Calculated properties

Calculations on AlWMn₂ (Fm3̄m, cubic) with r²SCAN yield a largest atomic magnetic moment of 3.23 μB, a saturation magnetization of 1.05 T and a spin polarization ratio at the Fermi energy (absolute value) of 4 %. With r²SCAN, we obtain for PtOs₃Hf₂Sc₂ (P4/mmm, tetragonal) a formation energy of -0.87 eV/atom. With r²SCAN, we obtain for TiAuF₆ (Cmmm, orthorhombic) a magnetic moment of 0.00 μB/atom. Calculations on GaBeSc (P6₃/mmc, hexagonal) with r²SCAN yield a mass density of 4.42 g/cc, a decomposition energy ΔE_d (compound minus competing phases) of 21 meV per atom, a cohesion energy of 4.03 eV/atom and a density of states at the Fermi level of 0.52 per eV per atom.